HSE06 on r2SCAN geometries predicts that a Ga atom (neighbours O at 1.86, 1.96, 1.97, 2.03, 2.13 and 2.22 Å; nearest metal Ga at 2.93 Å; 3.04 Å from the defect) at interstitial H (charge 0; as H on metal; nearest metals Ga at 1.8 Å, Ga at 2.3 Å, Ga at 2.7 Å, Ga at 3.0 Å and Ga at 3.0 Å) in a-Ga₂O₃ (remark: a learned potential made the glass; this method's Ga and In couplings were 30 to 70% too small in two measured radicals; the isotropic part lacks core polarization; this form is never the stable one in HSE06) has a ⁶⁹Ga isotropic HFC constant of -14.0 MHz, a principal value of A(⁶⁹Ga) with the smallest magnitude of -13.5 MHz, an intermediate-magnitude ⁶⁹Ga A-tensor principal component of -14.1 MHz and a principal ⁶⁹Ga HFCC (largest in magnitude) of -14.5 MHz. LAK on r2SCAN geometries gives a Ga atom (neighbours O at 1.79, 1.83 and 1.85 Å; nearest metal Ga at 2.90 Å; 1.86 Å from the defect) at an O vacancy (charge +1; the missing O was bonded to 2 Ga and 1 Zn; nearest metals Ga at 1.7 Å, Ga at 1.9 Å, Zn at 2.3 Å, Ga at 3.6 Å and In at 3.8 Å) in low-density amorphous InGaZnO₄ (4.75 g/cm³) (remark: not checked against measurements; a learned potential made the glass; the isotropic part lacks core polarization; this form is never the stable one in HSE06) a ⁶⁹Ga isotropic HFC constant of 618 MHz, a principal value of A(⁶⁹Ga) with the smallest magnitude of 573 MHz, an intermediate-magnitude ⁶⁹Ga A-tensor principal component of 575 MHz and a principal ⁶⁹Ga HFCC (largest in magnitude) of 704 MHz.